Crystal, Theory, Remark, Density of the dielectric [g cm⁻³], Relative permittivity of the insulating film at optical frequencies
amorphous La0.7Ta0.3O1.8/4H-SiC interface, r²SCAN, a learned potential made the glass, 6.672, 4.055
amorphous Tb0.7Zr0.3O1.65/GaAs interface, r²SCAN, a learned potential made the glass; this method failed its lab check, 7.139, 4.028
amorphous La0.6Zr0.4O1.7/AlGaAs2 interface, r²SCAN, a learned potential made the glass; this method failed its lab check, 5.717, 4.247
amorphous Ge0.3Hf0.7O2/single-layer MoSe2 interface, r²SCAN, a learned potential made the glass; this method failed its lab check, 7.316, 3.675
amorphous P0.9Y0.1O2.4/GaN interface, r²SCAN, a learned potential made the glass, 2.063, 2.010
amorphous Si0.7Ho0.3O1.85 on GaN, r²SCAN, a learned potential made the glass, 3.968, 2.532
amorphous Al0.5Si0.5O1.27N0.32/GaN interface, r²SCAN, a learned potential made the glass, 2.522, 2.599
amorphous La0.8Zn0.2O1.4 on GaN, r²SCAN, a learned potential made the glass, 5.989, 4.160
amorphous Si0.8Sc0.2O1.63N0.18/single-layer WSe2 interface, r²SCAN, a learned potential made the glass; this method failed its lab check, 2.498, 2.560
amorphous Hf0.1Si0.9O2/GaP interface, r²SCAN, a learned potential made the glass; this method failed its lab check, 2.778, 2.253
amorphous Si0.8La0.2O1.9/single-layer MoTe2 interface, r²SCAN, a learned potential made the glass; this method failed its lab check, 3.149, 2.517
amorphous Ga2Hf2O7/GaAs interface, r²SCAN, a learned potential made the glass; this method failed its lab check, 7.171, 3.766
amorphous La0.6Ga0.4O1.5/GaN interface, r²SCAN, a learned potential made the glass, 5.566, 3.756
amorphous Hf0.8Dy0.2O1.9 on 4H-SiC, r²SCAN, a learned potential made the glass, 8.800, 3.979
amorphous Y0.9Nb0.1O1.6 on GaN, r²SCAN, a learned potential made the glass, 4.962, 3.912
amorphous Si0.2Hf0.8O2/Si interface, r²SCAN, a learned potential made the glass; this method failed its lab check, 7.285, 3.510
amorphous Zr0.3Sn0.7O2/Si interface, r²SCAN, a learned potential made the glass; this method failed its lab check, 5.851, 4.097
amorphous Ga0.9Sr0.1O1.45 on 4H-SiC, r²SCAN, a learned potential made the glass, 4.757, 3.257
amorphous Hf0.1Si0.9O2/SiGe interface, r²SCAN, a learned potential made the glass; this method failed its lab check, 2.778, 2.253
amorphous Ba0.4Zn0.6O/GaN interface, r²SCAN, a learned potential made the glass, 5.106, 3.579
amorphous NdScO3 on Si, r²SCAN, a learned potential made the glass; this method failed its lab check, 5.392, 4.164
amorphous Be0.9Ga0.1O1.05 on GaN, r²SCAN, a learned potential made the glass, 2.756, 2.711
amorphous Al0.5P0.5O1.45N0.36 on InGaAs2, r²SCAN, a learned potential made the glass; this method failed its lab check, 2.323, 2.396
amorphous Ga0.5Zr0.5O1.5N0.17 on GaN, r²SCAN, a learned potential made the glass, 5.092, 4.152